First-principles data

compound, symmetry, theory, bulk modulus [GPa]
Ga5AlAs6, C222, MACE-MPA-0+D3(BJ) (machine-learned potential), 76
As3P, R-3m, r2SCAN+D3(BJ), 45